Computed values

formula; symmetry; system; theory; remark; Voronoi atomic spin population ρ [electrons]
monoclinic HfO2; P21/c; Sn on Hf's site next to Sr on Hf's site, charge -1, spin 1/2, about C1 symmetry, nucleus: Sn with 6 O at 1.99 to 2.14 Å, part of the defect, 2.78 Å from the atom with the most spin; PBEsol on HSE06 geometries; this charge is never the stable one; -0.004